Simulation summary

According to HSE12, the (001) surface of Sc2InN3 (Pmmn) (9.6 Å film) has an ionization energy of 4.96 eV.
At the LDA+U level, Ti2FePtSb2 (I-42d) shows a calculated smallest direct gap of 0.775 eV.
At the HSE12 level, a (001)-oriented surface of Ba5Bi2O2 (C2/m) (t_film = 15.5 Å) shows an electron affinity of 1.72 eV.
At the DFT (r2SCAN) level, the (010) surface of Ca2Fe2Ge2N (C2/m) (5.9 Å film) shows a surface energy of 1.27 J/m².
According to HISS, a neutral Al monovacancy (4-fold site) in La2Zn5Al3 (P-4m2) (supercell of 40 atoms) has a density of states within about 0.4 eV of the Fermi level of 0.388 states/eV per atom.
At the hybrid DFT (HSE06) level, neutral Pd on the Ca site in Ca2Pd2Si (Fdd2) (supercell of 30 atoms) shows a density of states within about 0.4 eV of the Fermi level of 0.249 states/eV per atom.
At the hybrid DFT (HSE06) level, a Zn-on-Cu substitution in Y2AuCuSi2 (P-6m2) (on 1 of 4 sublattice sites) shows a density of states within about 0.4 eV of the Fermi level of 0.360 states/eV per atom.
At the hybrid DFT (HSE06) level, the (010) surface of Cd3Se2Te (Imm2) (19.8 Å film) shows a mean distance to the nearest neighbour of 2.663 Å, a distance between the film's outermost nuclei of 18.14 Å and a shortest distance between two atoms of 2.598 Å.